WPbSe₄ (space group P2/m) by rev-vdW-DF2 → DOS near EF (about ±0.2 eV) 0.349 states/eV per atom
PtNbSi (space group F4̄3m), at 16 GPa by DFT (r2SCAN) → DOS near EF (about ±0.2 eV) 1.225 states/eV per atom, ⟨vF⟩ 2.508 10⁵ m/s
WGe2 (space group I4/mmm), on the lattice of WSi2 by MS2 → DOS near EF (about ±0.2 eV) 0.158 states/eV per atom, ⟨vF⟩ 5.206 10⁵ m/s
Mo₇Ti (space group P2/m), sheared by +1.8% between the [100] and [010] axes by LDA (VWN) → DOS near EF (about ±0.2 eV) 0.554 states/eV per atom
MoNbN₂ (space group P3̄m1) by rSCAN → DOS near EF (about ±0.2 eV) 0.394 states/eV per atom, ⟨vF⟩ 6.129 10⁵ m/s
KSb2 (space group Fd-3m), on the lattice of KBi2 by LAK (remark: doubtful) → DOS near EF (about ±0.2 eV) 0.849 states/eV per atom
TaBaO₃ (space group Pm3̄m), -2% (111) biaxial strain by r²SCAN+rVV10 → DOS near EF (about ±0.2 eV) 0.223 states/eV per atom, strain energy per atom 11.48 meV/atom, average in-plane normal stress (+ tensile, − compressive) -6.572 GPa
MoHf₃N₂ (space group Amm2), lattice fixed to that of Hf₃ZrN₂ by TPSS → DOS near EF (about ±0.2 eV) 0.534 states/eV per atom
Ir₃RuGeSi₃ (space group R3), lattice fixed to that of RuCo₃GeSi₃ by DFT-PBEsol → DOS near EF (about ±0.2 eV) 0.471 states/eV per atom
Zr₂CN (space group P4/mmm), +1.5% (100) biaxial strain by DFT-PBEsol → DOS near EF (about ±0.2 eV) 0.258 states/eV per atom, ⟨vF⟩ 7.917 10⁵ m/s, strain energy per atom 9.107 meV/atom, average in-plane normal stress (+ tensile, − compressive) 7.808 GPa
GaLiGe (space group P6₃mc) by rSCAN (remark: doubtful) → DOS near EF (about ±0.2 eV) 0.027 states/eV per atom
Nb₃Ti₃C₄ (space group P3m1), lattice fixed to that of Ti₃V₃C₄ by DFT (r2SCAN) → DOS near EF (about ±0.2 eV) 0.498 states/eV per atom
VTiS₄ (space group P3̄m1) by DFT-PBE → DOS near EF (about ±0.2 eV) 0.439 states/eV per atom, near-EF spin polarization 5.96 %, largest atomic spin magnetic moment 0.501 μ_B
HgY (space group Pm3̄m), +2% (001) biaxial strain by LDA (VWN) → DOS near EF (about ±0.2 eV) 1.166 states/eV per atom, ⟨vF⟩ 3.202 10⁵ m/s
ordered CoSi₀.₅Ge₀.₅ (space group P4/mmm), -2% uniaxial strain parallel to [110] by DFT-PBEsol → DOS near EF (about ±0.2 eV) 0.695 states/eV per atom, ⟨vF⟩ 3.416 10⁵ m/s, near-EF spin polarization -37.00 %, largest atomic spin magnetic moment 0.556 μ_B
GaBAsSb (space group R3m) by DFT (LDA) → DOS near EF (about ±0.2 eV) 0.346 states/eV per atom, ⟨vF⟩ 9.150 10⁵ m/s
Ge5SiC2 (space group R3m), +1% biaxial strain in the (0001) plane by DFT-PBEsol → DOS near EF (about ±0.2 eV) 0.097 states/eV per atom
CoRuSi₄ (space group R3̄m), at 6 GPa by SCAN (remark: doubtful: the cell may not be fully relaxed) → DOS near EF (about ±0.2 eV) 0.275 states/eV per atom
ZrCaGe₂Si₂ (space group Imm2), lattice fixed to that of BaZrGe₂Si₂ by DFT-PBE (remark: doubtful) → DOS near EF (about ±0.2 eV) 0.478 states/eV per atom
Nb2W (space group Fmmm) by DFT (LDA) → DOS near EF (about ±0.2 eV) 0.882 states/eV per atom, ⟨vF⟩ 5.814 10⁵ m/s
3R-tantalum disulfide by r²SCAN+D3(BJ) → DOS near EF (about ±0.2 eV) 0.746 states/eV per atom, ⟨vF⟩ 2.698 10⁵ m/s
PdCo₂ (space group P3̄m1), -1.5% uniaxial strain parallel to [0001] by DFT (LDA) → DOS near EF (about ±0.2 eV) 0.932 states/eV per atom, ⟨vF⟩ 3.540 10⁵ m/s, near-EF spin polarization -61.63 %, largest atomic spin magnetic moment 1.778 μ_B
CoCu (space group P-6m2) by DFT-PBEsol → DOS near EF (about ±0.2 eV) 1.035 states/eV per atom, ⟨vF⟩ 3.123 10⁵ m/s, near-EF spin polarization -66.20 %, largest atomic spin magnetic moment 1.613 μ_B
NbO2, sheet by DFT-PBE → DOS near EF (about ±0.2 eV) 0.969 states/eV per atom
Cu₅Ca (space group P6/mmm) by DFT-PBE → DOS near EF (about ±0.2 eV) 0.428 states/eV per atom
HgI (space group P63mc) by r²SCAN+D3(BJ) (remark: doubtful) → DOS near EF (about ±0.2 eV) 0.410 states/eV per atom, ⟨vF⟩ 3.392 10⁵ m/s
HfTe₂ (hafnium ditelluride) (space group P3̄m1) by DFT (r2SCAN) → DOS near EF (about ±0.2 eV) 0.226 states/eV per atom, ⟨vF⟩ 4.690 10⁵ m/s
AgTa₂ (space group Cmmm), lattice fixed to that of Mo₂Ag by DFT-PBE → DOS near EF (about ±0.2 eV) 0.808 states/eV per atom
WHfO₄ (space group Cmmm) by DFT-PBE → DOS near EF (about ±0.2 eV) 0.705 states/eV per atom
SiC (silicon carbide) (space group P6₃/mmc) by RPBE → DOS near EF (about ±0.2 eV) 0.114 states/eV per atom, energy relative to the R3m phase 794.1 meV/atom
SnPbSi (space group Cm) by DFT-PBE → DOS near EF (about ±0.2 eV) 0.127 states/eV per atom
Ag (space group Im-3m) by DFT-PBEsol (remark: doubtful) → DOS near EF (about ±0.2 eV) 0.280 states/eV per atom